First-principles data

| Compound | Space group | Functional | Maximum on-site magnetic moment [Bohr magnetons] | Js [T] | Absolute spin polarisation at the Fermi level [%] | Magnetic energy difference ΔE = E_other − EFM (lowest-energy other order) [meV per magnetic atom] | lab value |
|---|---|---|---|---|---|---|---|
| L12 MnZn3 | Pm-3m | r²SCAN | 3.55 | 0.00 | 0.00 | -39 | MnZn3 (α): ordered moment = 2.5 μB (for Mn, neutron diffraction) |